When a Zn atom (bonded to 4 O and 1 H; to 5 O without the defect; 2.18 Å from the defect) at an O vacancy holding two H (charge 0; as two H on metals; the missing O was bonded to 1 In, 1 Ga and 1 Zn; nearest metals Ga at 1.9 Å, Zn at 2.3 Å, In at 2.5 Å, Ga at 2.8 Å and Ga at 3.1 Å) in amorphous InGaZnO4 is calculated with HSE06 on r2SCAN geometries (remark: such values missed their lab check; a learned potential made the glass; includes a lasting rearrangement of the glass), the ⁶⁷Zn NQCC (C_Q) is -31.0 MHz.